Crystal  Space group  Theory  Magnetization M [Bohr magnetons per atom]
cubic rubidium manganese fluoride  -  PBE  0.00
SnSc2H2  I4/mmm, No. 139  r2SCAN  0.00
cesium tetraiodoaluminate  P2_12_12_1, No. 19  r2SCAN  0.00
Pt2HgI6  P-1, No. 2  r²SCAN+rVV10  0.00